* TiNiAl2 [I4/mmm, tetragonal], +3% uniaxial strain along [001]: r2SCAN meta-GGA calculated band gap Eg 0.00 eV
* Hg3Zn5S8 [P3m1, trigonal], +3% biaxial strain in the (0001) plane: HSE06@PBE calculated band gap Eg 1.44 eV
* NiAs-type PtSb [P63/mmc], started as P63/mmc: r2SCAN meta-GGA calculated band gap Eg 0.00 eV [measured: band gap 0 eV (B8_1, a metal, no gap)]
* WTeO3Se3 [Cmm2, orthorhombic], at 3 GPa: DFT-LDA calculated band gap Eg 0.00 eV
* SrCaHf2O6 [P4/mmm, tetragonal], on the lattice of SrCaTi2O6: DFT (PBEsol) calculated band gap Eg 3.79 eV
* La2AgInSb4 [P-4m2, tetragonal]: DFT-LDA calculated band gap Eg 0.00 eV
* Sn2Ge2Se3Te [P4/mmm, tetragonal], at 0.5 GPa: WC calculated band gap Eg 0.00 eV
* Ge2P2Te5 [P-3m1, trigonal]: rev-vdW-DF2 calculated band gap Eg 0.16 eV